First-principles data

tetragonal W2ReCo (P42/mmc)
functional: DFT (r2SCAN)
volume: 14 Å³ per atom

tetragonal CaEuSi2N4 (I-4)
functional: DFT (r2SCAN)
shear modulus: 76 GPa
Young's modulus: 195 GPa